DFT results

Crystal & System & Functional & Remark & IR intensity per cell with the field normal to the surface [km/mol] \\
\hline
α-cristobalite SiO2(101) with 4.9 single silanols per nm² & band of the Si-O stretch of OH bonded to Si (mixed with the bend of OH bonded to Si; motion of the slab's own bonds; the lower in wavenumber of 2 such; one mode per cell) at the reacting site after the step O-H* + HfCp2Cl2 → O-Hf(C5H5)2Cl* + HCl, 1.6 nm² cell & r2SCAN+rVV10 & not checked against measurements; the product may have lower forms & 24 \\